Calculated properties

Formula, Space group, Method, ΔH_mix relative to Ga2Se3 (I41md) and Al2Se3 (I41md) [meV/atom]
AlGaSe3, Cc, r2SCAN+SOC, 2.475